When Na2ScAsS4 (space group P2/m) is calculated with r²SCAN, the ρ is 3.035 g cm⁻³, the mean nearest-neighbour (NN) spacing is 2.658 Å, the lattice constant a is 6.541 Å, the cell length b is 3.751 Å, the lattice constant c is 6.904 Å and the angle between the a and c axes of the conventional cell is 108.2 degrees.